With r²SCAN+rVV10, we obtain for the potassium thallium gallium chloride KTlGa2Cl8 (space group R-3) a distance between the nearest gallium and chlorine atoms of 2.17 angstrom, a distance between the nearest potassium and chlorine atoms of 3.16 angstrom and a distance between the nearest thallium and chlorine atoms of 3.38 angstrom. With r²SCAN+rVV10, we obtain for CuScSn2Se5 (space group Cmc21) a free-carrier plasma frequency of 2.16 eV, a Fermi-surface rms average of v_F of 2.99 ×10⁵ m/s, a λ × ρ_0 of 34.1 ×10⁻¹⁶ Ω m², a minimum unscreened plasma frequency of 1.16 eV, a maximum plasma frequency of 3.32 eV and a ρλ product along the best axis of 15.5 ×10⁻¹⁶ Ω m². Calculations on Tl2ZnNiF6 (space group P4/mmm) with r²SCAN+U yield an effective hole mass parallel to the ab plane of 2.0 m_e and a c-axis hole mass m_h,c of 1.9 m_e. With DFT (r2SCAN), we obtain for Rb3PO4 (space group Pnma) an E above hull of 0.0 meV per atom, a cohesive energy of 4.48 eV atom⁻¹ and a mass density of 3.83 g/cm^3.